First-principles data

Co$_{15}$Zn$_{8}$LuS$_{32}$ in R$\bar{3}$m
functional: r2SCAN
magnetic moment: 0.00 μB per atom

Hf8Ti8C7N8 in R-3m
functional: PBEsol
magnetic moment: 0.00 μB per atom